Computed values

compound; space group; case; functional; remark; result
infinite-layer CaCuO2; -; -; OFR2; -; density of states within about 0.4 eV of the Fermi level 0.178 states/eV per atom
IrPdSi2(010); Pmc21, no. 26; 18.2 Å thick film; PBEsol; doubtful; work function 4.39 eV